Calculations on ordered ZnSe₀.₂₅Te₀.₇₅ in Pmm2 with DFT (LDA) yield a volume per atom of 25.9 Å³ per atom.